{"formula": "CaThB8", "sg": "Cmmm", "xc": "r2SCAN", "size of the Th NMR quadrupolar coupling CQ [MHz]": 1452, "highest nuclear quadrupole resonance frequency of thorium [MHz]": 426}
{"formula": "MoMn₂GeN", "sg": "P4/mmm, tetragonal", "xc": "r2SCAN", "size of the Mn NMR quadrupolar coupling CQ [MHz]": 52.6, "highest nuclear quadrupole resonance frequency of manganese [MHz]": 14.1, "germanium electric field gradient (Vzz) [×10²¹ V/m²]": 2.06, "electric field gradient asymmetry η at the germanium nucleus": 0.00, "size of the Ge NMR quadrupolar coupling CQ [MHz]": 9.75, "highest nuclear quadrupole resonance frequency of germanium [MHz]": 1.62}
{"formula": "ZnScInF6", "sg": "P312", "xc": "r2SCAN", "size of the Sc NMR quadrupolar coupling CQ [MHz]": 6.57, "highest nuclear quadrupole resonance frequency of scandium [MHz]": 1.41, "indium electric field gradient (Vzz) [×10²¹ V/m²]": -1.68, "electric field gradient asymmetry η at the indium nucleus": 0.00, "size of the In NMR quadrupolar coupling CQ [MHz]": 31.3, "highest nuclear quadrupole resonance frequency of indium [MHz]": 5.22}
{"formula": "KLiPaS₃", "sg": "Cmcm, orthorhombic", "xc": "r2SCAN", "size of the Li NMR quadrupolar coupling CQ [MHz]": 0.047, "highest nuclear quadrupole resonance frequency of lithium [MHz]": 0.026}
{"formula": "La2Ni2InAl", "sg": "Cm", "xc": "r2SCAN", "size of the Al NMR quadrupolar coupling CQ [MHz]": 8.98, "highest nuclear quadrupole resonance frequency of aluminum [MHz]": 2.48}
{"formula": "SrLa₁₂Co₆", "sg": "Im3̄, cubic", "xc": "r2SCAN", "size of the La NMR quadrupolar coupling CQ [MHz]": 51.9, "highest nuclear quadrupole resonance frequency of lanthanum [MHz]": 10.9, "cobalt electric field gradient (Vzz) [×10²¹ V/m²]": -3.71, "electric field gradient asymmetry η at the cobalt nucleus": 0.14, "size of the Co NMR quadrupolar coupling CQ [MHz]": 37.7, "highest nuclear quadrupole resonance frequency of cobalt [MHz]": 8.06}
{"formula": "Ti2Co2IrPtZn2", "sg": "P-4m2", "xc": "r2SCAN", "size of the Zn NMR quadrupolar coupling CQ [MHz]": 2.04, "highest nuclear quadrupole resonance frequency of zinc [MHz]": 0.549}
{"formula": "Pr₂Co₂Al", "sg": "C2/c, monoclinic", "xc": "r2SCAN", "size of the Al NMR quadrupolar coupling CQ [MHz]": 4.82, "highest nuclear quadrupole resonance frequency of aluminum [MHz]": 1.40}